Computed values

Ni4TiGeO8 [F-43m] by PBEsol (remark: not the ground state) => enthalpy of formation -1.40 eV per atom